Q: What does DFT-PBEsol give for the (100) face of tetragonal AgCuO [P4_322] (13.2 Å film)?
A: The electron affinity is 5.41 eV.

Task: estimate the MACE-MPA-0 (machine-learned potential) result for the (100) surface of Pt2InAs [Pmn21] (5.6 Å film).
Answer: surface energy 0.94 J/m²

Q: What does MACE-MPA-0+D3(BJ) (machine-learned potential) give for cubic ScAl3N4 [Pm-3m]?
A: The highest zone-centre vibration of the computed cell is 649.3 cm⁻¹ and the energy of mixing from ScN and AlN in the Fm-3m structure is 202.9 meV/atom.

Q: What does WC give for the (010) surface of In2GaP3 [Imm2] (12.1 Å film)?
A: The ionization potential is 5.03 eV.